Relaxed structures from a DFT study of interstitial H at the coincidence interface of B20 CoSi(001) with O-terminated α-quartz SiO2(0001)

They can include metastable forms and reference structures, such as a clean host or a free molecule. Learned potentials proposed many of the starting structures, and made any amorphous part.

A slab (Co81HO84Si116, net moment 17.2 μB), relaxed in r2SCAN with the first 53 atoms held:
282
Lattice="8.7644 0 0 -4.3822 17.5288 0 0 0 35.24" pbc="T T F"
Si 1.779 1.91 15.223
Si 1.935 6.838 15.227
Si 5.923 9.866 15.174
Si 1.665 12.05 15.224
Si -2.712 14.77 15.237
Si 5.79 0.029 15.268
Si 5.902 5.007 15.296
O 5.599 11.293 15.894
O 2.257 5.487 15.989
O 2.32 0.68 16.086
O -2.026 13.551 16.119
O 5.605 1.396 16.151
O 0.958 2.953 16.174
O -3.425 15.816 16.23
O 1.158 16.252 16.186
O 5.63 6.295 16.271
O 6.083 8.739 16.335
O 1.351 13.187 16.349
O 1.503 8 16.36
O 1.635 10.843 16.373
O 6.093 3.86 16.478
Si -2.283 12.115 17.011
Si 5.41 2.585 17.376
Si 5.689 7.503 17.513
Co 2.191 9.478 17.699
Si 1.246 11.928 17.727
Si 1.324 3.064 17.773
Si 1.353 16.142 17.834
Si -3.097 16.15 17.826
Co 2.169 0.791 17.932
Co 6.529 5.221 17.875
Co 2.159 5.287 17.875
Si 1.224 7.343 17.906
Co -2.199 9.685 18.043
Co 2.145 14.01 18.05
Co 6.538 0.801 18.093
Co -2.212 14.024 18.121
Si -0.047 0.686 18.599
Si -0.047 5.081 18.567
Si -0.059 9.455 18.641
Si 4.325 13.792 18.649
Co 3.506 2.916 18.703
Si 4.292 5.077 18.677
Si 4.324 9.534 18.676
Co -0.844 11.763 18.687
Si 4.316 0.619 18.761
Co 7.871 2.94 18.836
Co -0.959 7.318 18.767
Co 3.523 7.393 18.766
Si -0.055 13.936 18.759
Co 3.342 11.687 18.855
Co -0.933 16.084 18.909
Co 3.48 16.097 18.883
O 3.843 3.491 6.536
O -0.763 5.776 6.505
O 3.689 8.124 6.609
O -0.449 11.112 6.555
O -0.418 16.08 6.574
O 7.14 1.266 6.729
O 3.514 12.854 6.779
O 1.088 4.452 7.744
O 6.397 2.263 7.75
O 1.151 9.533 7.781
O 1.086 14.443 7.924
O 2.407 15.057 7.935
O 2.387 5.028 8.039
Si -0.183 5.533 7.992
Si 3.53 3.784 8.1
Si 3.532 8.796 8.07
O 2.457 10.094 8.084
Si -0.072 10.656 8.055
Si 3.467 13.758 8.112
Si -0.099 15.624 8.085
Si 7.65 1.362 8.266
O 4.855 14.47 8.53
O 0.301 1.998 8.613
O 4.868 9.464 8.674
O 0.431 6.811 8.759
O -1.311 9.948 8.801
O -1.333 14.915 8.841
O 2.894 2.53 8.911
O 4.757 4.417 8.934
O 7.414 4.906 8.92
O 0.47 11.814 9.039
O 0.448 16.806 9.043
O 3.005 7.637 9.071
O 7.362 0.179 9.311
O 2.986 12.825 9.344
Si 6.145 9.566 9.647
Si -2.713 14.601 9.601
Si 1.508 2.204 9.671
Si 6.115 4.527 9.794
Si 1.615 7.202 9.772
Si 1.659 12.229 10.035
Si 1.663 17.112 10.047
O 6.436 8.157 10.389
O -2.513 13.232 10.439
O 1.64 0.854 10.524
O 6.431 3.109 10.526
O 1.104 8.468 10.638
O 1.17 3.424 10.676
O -3.09 15.766 10.653
O 1.901 5.986 10.796
O 5.813 10.661 10.797
O 2.121 15.776 10.827
O 5.87 5.644 10.946
O 2.119 10.942 10.9
O 5.528 0.693 11.11
O 1.067 13.345 11.057
Si -2.835 12.092 11.518
Si -2.983 17.127 11.494
Si 1.474 4.68 11.626
Si 6.087 7.116 11.56
Si 1.508 9.653 11.632
Si 5.981 2.115 11.722
Si 1.545 14.668 11.843
O 4.735 7.596 12.312
O 4.554 12.428 12.311
O 0.131 10.048 12.373
O 4.41 17.276 12.367
O 4.735 2.748 12.517
O 0.104 4.938 12.453
O -1.691 17.079 12.461
O 2.694 4.412 12.645
O -1.655 12.008 12.641
O 0.275 15.272 12.621
O 7.24 1.892 12.718
O -1.482 7.051 12.668
O 2.621 9.185 12.698
O 2.72 14.287 12.89
Si 8.182 0.793 13.449
Si 3.84 8.402 13.371
Si -0.636 11.011 13.387
Si -0.649 16.325 13.415
Si 3.78 3.595 13.49
Si -0.537 6.008 13.468
Si 3.833 13.281 13.467
O 0.699 1.521 14.086
O 0.284 17.456 14.11
O 0.655 6.791 14.223
O 4.75 9.492 14.163
O 0.442 11.906 14.204
O 4.721 4.652 14.303
O 4.941 14.137 14.266
O -1.427 10.052 14.434
O 3.053 2.633 14.54
O 3.241 7.379 14.456
O 3.068 12.245 14.478
O -1.494 15.452 14.476
O 7.267 0.054 14.585
O 7.304 5.21 14.551
Co 1.252 2.034 20.024
Si 6.475 4.247 20.007
Si 2.146 4.277 20.017
Co 5.618 6.394 20.034
Si 2.136 8.649 20.029
Co 1.222 10.751 19.994
Co 5.62 2.05 20.086
Co 1.254 6.405 20.055
Si 6.479 8.626 20.067
Co 5.626 10.807 20.117
Si -2.286 12.99 20.098
Si 2.109 13.036 20.115
Co -3.167 15.181 20.121
Si -2.28 17.413 20.116
Si 2.131 17.414 20.126
Co 1.24 15.19 20.17
Si 3.476 2.074 20.885
Si 7.874 2.07 20.901
Co 4.372 4.194 20.947
Si -0.894 6.438 20.859
Si 3.49 6.447 20.876
Si -0.912 10.831 20.862
Si 3.487 10.824 20.913
Si 3.49 15.206 20.947
Co 0.022 4.188 20.967
Co 0.008 8.587 20.968
Co 4.383 8.582 20.975
Co 0.008 12.946 21.002
Co 4.361 12.951 21.035
Si -0.914 15.203 20.969
Co 0.01 17.352 21.043
Co 4.375 17.357 21.031
Co 2.176 5.114 22.217
Co 6.563 5.112 22.181
Co -2.208 9.499 22.224
Co 2.174 9.525 22.216
Co 2.164 0.758 22.252
Co 6.57 0.762 22.27
Si 1.307 2.881 22.302
Si 5.665 2.891 22.29
Si 1.307 7.248 22.267
Si 5.691 7.247 22.275
Si 1.29 11.634 22.318
Si 5.706 11.645 22.331
Co -2.213 13.878 22.273
Co 2.193 13.882 22.28
Si -3.091 16.021 22.341
Si 1.298 16.031 22.371
Si -0.076 5.085 23.085
Si 4.309 5.068 23.092
Co -0.942 7.314 23.124
Co 3.449 7.301 23.13
Si 4.324 9.45 23.115
Si -0.089 9.474 23.101
Si -0.07 13.839 23.14
Si -0.073 0.695 23.163
Si 4.271 0.692 23.173
Co 3.435 2.931 23.172
Co 7.788 2.953 23.154
Co -0.926 11.684 23.189
Co 3.417 11.706 23.187
Si 4.326 13.834 23.169
Co -0.97 16.103 23.186
Co 3.427 16.078 23.204
Co 5.599 2.013 24.414
Co 1.243 6.38 24.407
Co 5.629 6.375 24.413
Si 2.147 8.604 24.427
Co 1.28 10.729 24.443
Co 1.233 2.018 24.458
Si 2.117 4.238 24.498
Si 6.504 4.263 24.526
Si 6.516 8.616 24.495
Co 5.635 10.758 24.452
Co 1.301 15.13 24.472
Co -3.149 15.153 24.491
Si -2.231 12.995 24.572
Si 2.147 12.967 24.634
Si -2.288 17.381 24.615
Si 2.101 17.387 24.599
Si -0.919 15.151 25.203
Si 3.467 2.077 25.345
Si 7.87 2.109 25.3
Co -0.015 4.242 25.333
Co 4.37 4.224 25.345
Si 3.518 6.441 25.311
Si -0.879 6.46 25.306
Co 4.392 8.546 25.34
Co -0.009 8.603 25.283
Si 3.52 10.824 25.344
Co -0.018 13.023 25.344
Si -0.793 10.871 25.439
Co 4.413 12.949 25.394
Si 3.525 15.117 25.405
Co 4.306 17.386 25.364
Co -0.034 17.352 25.456
Co 2.24 9.425 26.533
Co 6.473 0.998 26.638
Co 2.168 5.164 26.585
Co 6.553 5.207 26.616
Si 1.298 7.336 26.617
Co -2.199 9.508 26.591
Co 2.135 0.798 26.705
Co -2.195 13.928 26.766
Co 2.202 16.274 26.788
Si 1.244 2.965 26.892
Si 5.657 7.292 26.936
Si 5.755 11.626 26.912
Co 2.153 13.716 26.859
Si 5.62 3.084 27.014
Co 1.104 11.448 26.986
Co 0.214 15.161 27.097
Co -3.914 16.035 27.326
Si -0.126 0.848 27.442
Co 7.83 3.011 27.447
Si -1.636 16.29 27.378
Si 4.36 0.898 27.503
Co 3.425 3.021 27.475
Si 4.299 5.172 27.534
Co 3.404 7.315 27.499
Co -0.839 7.361 27.495
Si 4.391 9.446 27.514
Si -0.103 9.511 27.475
Co 3.542 11.607 27.471
Si -0.088 5.088 27.588
Si -0.279 13.044 27.628
Si 4.448 13.661 27.631
Si 2.211 10.319 28.619
Si 2.881 15.219 28.613
Si 1.556 6.363 28.741
H 1.921 9.772 29.966

A slab (Co81HO84Si116, net moment 13.6 μB), relaxed in r2SCAN with the first 53 atoms held:
282
Lattice="8.7644 0 0 -4.3822 17.5288 0 0 0 35.24" pbc="T T F"
Si 1.779 1.91 15.223
Si 1.935 6.838 15.227
Si 5.923 9.866 15.174
Si 1.665 12.05 15.224
Si -2.712 14.77 15.237
Si 5.79 0.029 15.268
Si 5.902 5.007 15.296
O 5.599 11.293 15.894
O 2.257 5.487 15.989
O 2.32 0.68 16.086
O -2.026 13.551 16.119
O 5.605 1.396 16.151
O 0.958 2.953 16.174
O -3.425 15.816 16.23
O 1.158 16.252 16.186
O 5.63 6.295 16.271
O 6.083 8.739 16.335
O 1.351 13.187 16.349
O 1.503 8 16.36
O 1.635 10.843 16.373
O 6.093 3.86 16.478
Si -2.283 12.115 17.011
Si 5.41 2.585 17.376
Si 5.689 7.503 17.513
Co 2.191 9.478 17.699
Si 1.246 11.928 17.727
Si 1.324 3.064 17.773
Si 1.353 16.142 17.834
Si -3.097 16.15 17.826
Co 2.169 0.791 17.932
Co 6.529 5.221 17.875
Co 2.159 5.287 17.875
Si 1.224 7.343 17.906
Co -2.199 9.685 18.043
Co 2.145 14.01 18.05
Co 6.538 0.801 18.093
Co -2.212 14.024 18.121
Si -0.047 0.686 18.599
Si -0.047 5.081 18.567
Si -0.059 9.455 18.641
Si 4.325 13.792 18.649
Co 3.506 2.916 18.703
Si 4.292 5.077 18.677
Si 4.324 9.534 18.676
Co -0.844 11.763 18.687
Si 4.316 0.619 18.761
Co 7.871 2.94 18.836
Co -0.959 7.318 18.767
Co 3.523 7.393 18.766
Si -0.055 13.936 18.759
Co 3.342 11.687 18.855
Co -0.933 16.084 18.909
Co 3.48 16.097 18.883
O 3.847 3.487 6.537
O -0.757 5.768 6.502
O 3.688 8.128 6.61
O -0.448 11.116 6.558
O -0.417 16.076 6.573
O 7.138 1.265 6.73
O 3.516 12.847 6.786
O 6.393 2.26 7.752
O 1.087 4.447 7.753
O 1.145 9.531 7.793
O 1.083 14.441 7.924
O 2.404 15.054 7.935
O 2.388 5.027 8.033
Si -0.183 5.531 7.992
Si 3.531 3.783 8.099
Si 3.529 8.799 8.071
O 2.453 10.097 8.079
Si -0.077 10.659 8.059
Si 3.464 13.757 8.115
Si -0.101 15.623 8.086
Si 7.647 1.361 8.267
O 4.85 14.471 8.536
O 0.296 1.999 8.616
O 4.863 9.469 8.677
O 0.429 6.811 8.757
O -1.317 9.95 8.803
O -1.337 14.916 8.842
O 2.891 2.532 8.912
O 4.758 4.417 8.934
O 7.414 4.906 8.922
O 0.465 11.816 9.043
O 0.446 16.804 9.045
O 3.001 7.641 9.073
O 7.36 0.177 9.311
O 2.982 12.823 9.346
Si 6.14 9.565 9.649
Si -2.714 14.598 9.604
Si 1.506 2.2 9.672
Si 6.115 4.525 9.795
Si 1.613 7.199 9.771
Si 1.656 12.226 10.038
Si 1.663 17.109 10.049
O 6.433 8.153 10.386
O -2.513 13.223 10.434
O 1.641 0.842 10.513
O 6.429 3.107 10.525
O 1.101 8.458 10.647
O 1.17 3.411 10.688
O -3.09 15.756 10.664
O 1.9 5.975 10.785
O 5.812 10.656 10.805
O 2.12 15.772 10.826
O 5.869 5.641 10.948
O 2.116 10.935 10.896
O 5.53 0.69 11.113
O 1.068 13.34 11.064
Si -2.837 12.091 11.519
Si -2.984 17.125 11.494
Si 1.472 4.676 11.626
Si 6.085 7.115 11.56
Si 1.506 9.649 11.634
Si 5.979 2.114 11.723
Si 1.544 14.667 11.845
O 4.733 7.597 12.311
O 4.552 12.431 12.309
O 0.129 10.05 12.372
O 4.408 17.281 12.363
O 4.731 2.748 12.514
O 0.103 4.941 12.45
O -1.694 17.083 12.464
O 2.692 4.415 12.649
O -1.657 12.009 12.643
O 0.271 15.274 12.618
O 7.237 1.895 12.722
O -1.485 7.052 12.668
O 2.619 9.186 12.701
O 2.718 14.29 12.895
Si 8.181 0.795 13.448
Si 3.839 8.402 13.372
Si -0.638 11.012 13.387
Si -0.65 16.327 13.415
Si 3.779 3.596 13.49
Si -0.538 6.01 13.468
Si 3.832 13.283 13.467
O 0.699 1.521 14.086
O 0.285 17.456 14.109
O 0.655 6.792 14.222
O 4.75 9.492 14.162
O 0.442 11.906 14.204
O 4.721 4.651 14.302
O 4.941 14.137 14.267
O -1.427 10.052 14.434
O 3.053 2.633 14.54
O 3.241 7.379 14.456
O 3.068 12.245 14.478
O -1.494 15.452 14.475
O 7.267 0.054 14.585
O 7.304 5.21 14.551
Co 1.255 2.028 20.026
Si 6.485 4.247 20.016
Si 2.15 4.274 20.012
Co 1.26 6.414 20.048
Co 5.623 6.394 20.023
Si 2.137 8.651 20.026
Co 1.222 10.75 19.993
Co 5.63 2.048 20.091
Si 6.48 8.627 20.063
Co 5.62 10.807 20.116
Si -2.291 12.991 20.096
Si 2.106 13.039 20.114
Co -3.174 15.179 20.124
Si -2.278 17.414 20.124
Si 2.134 17.416 20.135
Co 1.238 15.195 20.172
Si 3.482 2.068 20.886
Si 7.881 2.072 20.915
Co 0.035 4.194 20.943
Si -0.89 6.427 20.854
Si 3.498 6.445 20.865
Si -0.916 10.832 20.857
Si 3.483 10.827 20.913
Co 4.383 4.18 20.953
Co 0.004 8.586 20.963
Co 4.386 8.585 20.972
Co 0.001 12.948 20.992
Co 4.356 12.956 21.036
Si -0.919 15.206 20.968
Si 3.484 15.216 20.958
Co 0.004 17.356 21.046
Co 4.378 17.362 21.036
Co 2.189 5.115 22.202
Co 6.562 5.114 22.191
Co -2.206 9.502 22.22
Co 2.174 9.521 22.21
Co 2.17 0.765 22.269
Co 6.566 0.75 22.279
Si 1.304 2.881 22.296
Si 5.687 2.876 22.317
Si 5.7 7.249 22.258
Si 1.313 7.252 22.254
Si 1.279 11.631 22.308
Si 5.69 11.643 22.331
Co -2.237 13.885 22.267
Co 2.183 13.882 22.278
Si -3.105 16.033 22.346
Si 1.299 16.042 22.38
Si -0.067 5.081 23.063
Si 4.324 5.074 23.074
Co -0.939 7.322 23.116
Co 3.452 7.309 23.112
Si -0.088 9.464 23.104
Si 4.32 9.455 23.112
Si -0.089 13.841 23.116
Si -0.086 0.696 23.187
Si 4.292 0.683 23.205
Co 3.45 2.925 23.173
Co 7.832 2.939 23.172
Co -0.942 11.675 23.172
Co 3.406 11.701 23.187
Si 4.304 13.839 23.172
Co -0.979 16.109 23.172
Co 3.411 16.105 23.248
Si 2.126 4.251 24.443
Co 1.248 6.386 24.373
Co 5.639 6.39 24.393
Co 1.277 10.707 24.422
Co 1.228 2.015 24.472
Co 5.607 2.006 24.475
Si 6.523 4.261 24.491
Si 2.147 8.587 24.457
Si 6.534 8.628 24.503
Co 5.625 10.756 24.461
Si -2.272 12.987 24.543
Co 1.26 15.12 24.473
Co -3.187 15.172 24.49
Si 2.106 12.952 24.605
Si -2.284 17.386 24.629
Si 2.087 17.363 24.725
Si -0.976 15.147 25.173
Si 3.478 2.111 25.335
Si 7.85 2.121 25.334
Co 4.399 4.231 25.31
Co 0.011 4.252 25.31
Si -0.853 6.467 25.282
Si 3.526 6.47 25.274
Co 0.021 8.585 25.308
Co 4.395 8.561 25.308
Co -0.073 13.021 25.296
Si -0.811 10.847 25.407
Si 3.493 10.804 25.363
Co 4.382 12.931 25.381
Si 3.502 15.104 25.417
Co 4.316 17.397 25.444
Co -0.074 17.329 25.501
Co 2.176 5.192 26.486
Co 6.574 5.205 26.57
Co 2.224 9.393 26.585
Co -2.192 9.524 26.602
Co 2.205 0.856 26.718
Co -2.293 13.907 26.725
Co 6.58 0.964 26.79
Co 1.088 11.458 26.843
Co 2.111 13.649 26.788
Co 2.099 16.112 26.84
Si 1.292 3.036 26.864
Si 5.683 3.071 26.933
Si 1.271 7.286 26.871
Si 5.665 7.315 26.859
Si 5.691 11.625 26.929
Co 0.079 14.999 27.061
Co -3.909 16.035 27.326
Co -0.912 7.363 27.425
Si -1.639 16.277 27.376
Si 0.066 1.026 27.531
Si 4.388 1.006 27.471
Co 3.451 3.137 27.484
Co 7.886 3.109 27.455
Si 4.436 5.206 27.458
Co 3.456 7.27 27.455
Si 4.364 9.431 27.519
Si -0.061 9.474 27.54
Co 3.448 11.572 27.495
Si -0.023 5.213 27.576
Si -0.437 12.901 27.57
Si 4.309 13.728 27.596
H 1.524 14.91 27.894
Si 3.022 17.051 28.604
Si 1.919 10.412 28.748
Si 2.45 5.558 28.767

A slab (Co81O84Si116, net moment 12.4 μB), relaxed in r2SCAN with the first 53 atoms held:
281
Lattice="8.7644 0 0 -4.3822 17.5288 0 0 0 35.24" pbc="T T F"
Si 1.779 1.91 15.223
Si 1.935 6.838 15.227
Si 5.923 9.866 15.174
Si 1.665 12.05 15.224
Si -2.712 14.77 15.237
Si 5.79 0.029 15.268
Si 5.902 5.007 15.296
O 5.599 11.293 15.894
O 2.257 5.487 15.989
O 2.32 0.68 16.086
O -2.026 13.551 16.119
O 5.605 1.396 16.151
O 0.958 2.953 16.174
O -3.425 15.816 16.23
O 1.158 16.252 16.186
O 5.63 6.295 16.271
O 6.083 8.739 16.335
O 1.351 13.187 16.349
O 1.503 8 16.36
O 1.635 10.843 16.373
O 6.093 3.86 16.478
Si -2.283 12.115 17.011
Si 5.41 2.585 17.376
Si 5.689 7.503 17.513
Co 2.191 9.478 17.699
Si 1.246 11.928 17.727
Si 1.324 3.064 17.773
Si 1.353 16.142 17.834
Si -3.097 16.15 17.826
Co 2.169 0.791 17.932
Co 6.529 5.221 17.875
Co 2.159 5.287 17.875
Si 1.224 7.343 17.906
Co -2.199 9.685 18.043
Co 2.145 14.01 18.05
Co 6.538 0.801 18.093
Co -2.212 14.024 18.121
Si -0.047 0.686 18.599
Si -0.047 5.081 18.567
Si -0.059 9.455 18.641
Si 4.325 13.792 18.649
Co 3.506 2.916 18.703
Si 4.292 5.077 18.677
Si 4.324 9.534 18.676
Co -0.844 11.763 18.687
Si 4.316 0.619 18.761
Co 7.871 2.94 18.836
Co -0.959 7.318 18.767
Co 3.523 7.393 18.766
Si -0.055 13.936 18.759
Co 3.342 11.687 18.855
Co -0.933 16.084 18.909
Co 3.48 16.097 18.883
O 3.843 3.487 6.538
O -0.763 5.771 6.506
O 3.688 8.124 6.611
O -0.448 11.109 6.556
O -0.42 16.077 6.575
O 7.141 1.265 6.729
O 3.514 12.853 6.782
O 6.4 2.266 7.747
O 1.089 4.449 7.751
O 1.149 9.532 7.791
O 1.084 14.443 7.927
O 2.405 15.056 7.936
O 2.389 5.028 8.036
Si -0.182 5.532 7.993
Si 3.532 3.784 8.101
Si 3.532 8.797 8.071
O 2.457 10.096 8.079
Si -0.073 10.657 8.057
Si 3.466 13.758 8.114
Si -0.101 15.624 8.087
Si 7.65 1.363 8.266
O 4.853 14.472 8.534
O 0.3 1.998 8.614
O 4.867 9.467 8.674
O 0.431 6.814 8.755
O -1.313 9.95 8.805
O -1.335 14.917 8.846
O 2.894 2.534 8.915
O 4.76 4.418 8.932
O 7.417 4.907 8.925
O 0.469 11.817 9.038
O 0.447 16.808 9.044
O 3.004 7.64 9.074
O 7.36 0.181 9.312
O 2.985 12.824 9.345
Si 6.143 9.565 9.649
Si -2.714 14.599 9.604
Si 1.508 2.201 9.672
Si 6.117 4.527 9.795
Si 1.615 7.2 9.771
Si 1.658 12.228 10.036
Si 1.663 17.112 10.049
O 6.435 8.154 10.388
O -2.513 13.225 10.435
O 1.643 0.843 10.514
O 6.43 3.108 10.526
O 1.103 8.46 10.646
O 1.169 3.411 10.688
O -3.091 15.757 10.664
O 1.9 5.976 10.786
O 5.811 10.657 10.802
O 2.121 15.775 10.826
O 5.869 5.642 10.948
O 2.116 10.937 10.896
O 5.529 0.692 11.113
O 1.069 13.342 11.061
Si -2.837 12.091 11.519
Si -2.984 17.125 11.494
Si 1.472 4.677 11.627
Si 6.085 7.116 11.561
Si 1.506 9.65 11.633
Si 5.979 2.115 11.723
Si 1.544 14.668 11.844
O 4.732 7.598 12.31
O 4.552 12.43 12.31
O 0.129 10.049 12.372
O 4.407 17.282 12.363
O 4.731 2.75 12.514
O 0.102 4.941 12.45
O -1.694 17.082 12.465
O 2.691 4.416 12.649
O -1.657 12.008 12.642
O 0.272 15.274 12.618
O 7.236 1.896 12.722
O -1.485 7.053 12.67
O 2.619 9.188 12.701
O 2.719 14.29 12.893
Si 8.18 0.796 13.449
Si 3.839 8.403 13.371
Si -0.637 11.011 13.387
Si -0.65 16.326 13.415
Si 3.779 3.596 13.491
Si -0.538 6.01 13.468
Si 3.832 13.283 13.467
O 0.699 1.521 14.086
O 0.285 17.456 14.109
O 0.655 6.791 14.223
O 4.75 9.492 14.163
O 0.442 11.906 14.204
O 4.721 4.652 14.303
O 4.941 14.137 14.266
O -1.427 10.051 14.434
O 3.053 2.633 14.54
O 3.241 7.379 14.455
O 3.068 12.246 14.478
O -1.493 15.451 14.476
O 7.267 0.054 14.585
O 7.304 5.21 14.552
Co 1.256 2.036 20.021
Si 6.485 4.248 20.016
Si 2.147 4.276 20.011
Co 1.257 6.415 20.049
Co 5.62 6.394 20.024
Si 2.136 8.651 20.027
Co 1.221 10.75 19.994
Co 5.629 2.049 20.087
Si 6.479 8.627 20.064
Co 5.621 10.805 20.116
Si -2.288 12.99 20.097
Si 2.106 13.038 20.117
Co -3.171 15.174 20.123
Si -2.278 17.415 20.119
Si 2.138 17.419 20.139
Co 1.24 15.196 20.172
Si 3.481 2.07 20.881
Si 7.88 2.066 20.914
Co 0.03 4.196 20.941
Si -0.893 6.428 20.855
Si 3.495 6.447 20.866
Si -0.916 10.833 20.859
Si 3.485 10.826 20.914
Co 4.381 4.182 20.952
Co 0.002 8.586 20.965
Co 4.385 8.585 20.974
Co -0.005 12.95 20.991
Co 4.365 12.953 21.032
Si -0.918 15.207 20.97
Si 3.49 15.218 20.957
Co 0.003 17.354 21.046
Co 4.386 17.366 21.015
Co 2.184 5.117 22.201
Co 6.556 5.116 22.19
Co -2.206 9.502 22.223
Co 2.171 9.524 22.212
Co 2.169 0.768 22.261
Co 6.552 0.751 22.287
Si 1.299 2.883 22.291
Si 5.683 2.877 22.312
Si 1.309 7.254 22.257
Si 5.696 7.251 22.261
Si 1.281 11.638 22.308
Si 5.693 11.643 22.334
Co -2.234 13.885 22.27
Co 2.186 13.877 22.268
Si -3.106 16.035 22.342
Si 1.302 16.038 22.382
Si -0.073 5.082 23.064
Si 4.317 5.076 23.074
Co -0.943 7.324 23.119
Co 3.447 7.311 23.114
Si -0.089 9.467 23.109
Si 4.318 9.455 23.115
Si -0.083 13.842 23.121
Si -0.09 0.696 23.168
Si 4.287 0.689 23.198
Co 3.44 2.929 23.17
Co 7.828 2.943 23.169
Co -0.94 11.677 23.174
Co 3.409 11.698 23.186
Si 4.308 13.836 23.167
Co -0.983 16.113 23.174
Co 3.434 16.096 23.247
Si 2.114 4.248 24.444
Co 1.238 6.385 24.375
Co 5.631 6.39 24.395
Co 1.275 10.715 24.426
Co 1.214 2.013 24.464
Co 5.593 2.021 24.471
Si 6.512 4.26 24.49
Si 2.142 8.591 24.46
Si 6.531 8.629 24.509
Co 5.624 10.756 24.463
Co 1.255 15.128 24.466
Co -3.179 15.17 24.495
Si -2.261 12.989 24.553
Si 2.107 12.965 24.592
Si -2.291 17.387 24.623
Si 2.075 17.382 24.671
Si -0.96 15.15 25.183
Si 3.466 2.112 25.335
Si 7.836 2.115 25.332
Co -0.001 4.244 25.313
Co 4.385 4.231 25.31
Si -0.861 6.465 25.285
Si 3.515 6.468 25.277
Co 0.018 8.585 25.312
Co 4.389 8.56 25.312
Co -0.073 13.022 25.309
Si 3.488 10.805 25.367
Si -0.808 10.854 25.423
Co 4.389 12.92 25.379
Si 3.505 15.075 25.388
Co 4.306 17.396 25.421
Co -0.078 17.346 25.491
Co 2.159 5.188 26.487
Co 6.562 5.2 26.569
Co 2.217 9.393 26.591
Co -2.194 9.528 26.609
Co 2.169 0.864 26.707
Co 2.102 16.122 26.716
Co 6.534 0.958 26.771
Co 2.09 13.647 26.778
Co -2.272 13.909 26.75
Si 1.26 3.021 26.88
Si 5.655 3.065 26.931
Si 1.26 7.282 26.877
Si 5.655 7.312 26.862
Co 1.088 11.459 26.857
Si 5.692 11.629 26.942
Co 0.129 15.091 27.071
Co -3.946 16.01 27.307
Co -0.922 7.36 27.429
Si -1.675 16.292 27.356
Si 0.001 0.981 27.535
Si 4.352 0.991 27.477
Co 3.423 3.135 27.489
Co 7.859 3.095 27.46
Si 4.425 5.201 27.458
Co 3.445 7.264 27.456
Si 4.358 9.425 27.52
Si -0.066 9.47 27.546
Co 3.448 11.569 27.502
Si -0.041 5.203 27.575
Si -0.335 12.996 27.599
Si 4.298 13.715 27.596
Si 2.935 16.945 28.561
Si 2.444 5.535 28.768
Si 1.922 10.402 28.757
